Simulation summary

| crystal | space group | functional | remark | result |
|---|---|---|---|---|
| InPt₆V | P4/mmm, No. 123 | DFT-r2SCAN | - | elastic constant (C11) 326 GPa; elastic constant (C12) 193 GPa; elastic constant (C13) 188 GPa; elastic constant (C33) 315 GPa; elastic constant (C44) 94.4 GPa; elastic constant (C66) 111 GPa |
| InPd₆As | P4/mmm, No. 123 | DFT-r2SCAN | - | elastic constant (C11) 202 GPa; elastic constant (C12) 154 GPa; elastic constant (C13) 144 GPa; elastic constant (C33) 211 GPa; elastic constant (C44) 61.7 GPa; elastic constant (C66) 63.9 GPa |
| Nd₂O₂S | P3̄m1, No. 164 | DFT-r2SCAN | - | elastic constant (C11) 192 GPa; elastic constant (C12) 86.6 GPa; elastic constant (C13) 74.9 GPa; elastic constant (C33) 182 GPa; elastic constant (C44) 70.6 GPa; elastic constant (C14) -0.1 GPa |
| K₂NaAg₃C₆N₆ | P3̄1m, No. 162 | DFT-r2SCAN | - | elastic constant (C11) 20.8 GPa; elastic constant (C12) 9.3 GPa; elastic constant (C13) 20.9 GPa; elastic constant (C33) 76.3 GPa; elastic constant (C44) 6.5 GPa; elastic constant (C15) 2.7 GPa |
| IrMn₂Sc₃Ge₃ | Amm2, No. 38 | DFT-r2SCAN | - | elastic constant (C44) 74.6 GPa; elastic constant (C55) 83.3 GPa; elastic constant (C66) 77.4 GPa |
| ZrAg₂F₇ | C2/c, No. 15 | DFT-r2SCAN | elastically unstable | elastic constant (C44) -0.3 GPa; elastic constant (C55) 26.9 GPa; elastic constant (C66) 25.6 GPa; elastic constant (C15) -2.8 GPa; elastic constant (C25) -6.4 GPa; elastic constant (C35) -25.9 GPa |
| orthorhombic BaCl2 | Pnma | r²SCAN+rVV10 | - | elastic constant (C44) 10.8 GPa; elastic constant (C55) 15.7 GPa; elastic constant (C66) 20.6 GPa |
| Mn2Pd4Pt3 | C2/m | DFT-r2SCAN | - | elastic constant (C11) 275 GPa; elastic constant (C12) 168 GPa; elastic constant (C13) 126 GPa; elastic constant (C22) 237 GPa; elastic constant (C23) 156 GPa; elastic constant (C33) 278 GPa |
| NiCuSb2 | P-3m1 | DFT-r2SCAN | - | elastic constant (C11) 164 GPa; elastic constant (C12) 87.8 GPa; elastic constant (C13) 62.8 GPa; elastic constant (C33) 164 GPa; elastic constant (C44) 43.3 GPa; elastic constant (C14) 2.8 GPa |
| CrAgSe₂ | R3̄m, No. 166 | DFT-r2SCAN | - | elastic constant (C11) 88.2 GPa; elastic constant (C12) 28.3 GPa; elastic constant (C13) 42.1 GPa; elastic constant (C33) 216 GPa; elastic constant (C44) 2.6 GPa; elastic constant (C14) 2.0 GPa |
| Bi₃In₃Zr₁₀ | P6̄2m, No. 189 | DFT-r2SCAN | - | elastic constant (C11) 175 GPa; elastic constant (C12) 103 GPa; elastic constant (C13) 45.5 GPa; elastic constant (C33) 201 GPa; elastic constant (C44) 41.6 GPa |
| NiMgP₂O₇ | P1̄, No. 2 | r²SCAN+U | - | elastic constant (C24) -1.6 GPa; elastic constant (C25) 17.8 GPa; elastic constant (C26) 12.2 GPa; elastic constant (C34) 1.2 GPa; elastic constant (C35) 4.8 GPa; elastic constant (C36) -8.8 GPa |